{"formula": "La2AgAl3", "sg": "P6/mmm", "xc": "r2SCAN", "atomic volume [Å³ per atom]": 24.7}
{"formula": "α-Mg2C3", "xc": "derived from r2SCAN and from AFQMC on cohesion (with the RPA's size correction)", "AFQMC cohesive energy density [eV/Å³]": 0.404}
{"formula": "ScRbSe2", "sg": "R-3m, #166", "xc": "r2SCANh", "computed band gap E_g [eV]": 2.35}
{"formula": "CdAs2Te2", "sg": "C2221, #20", "xc": "r2SCAN", "atomic volume [Å³ per atom]": 33.6}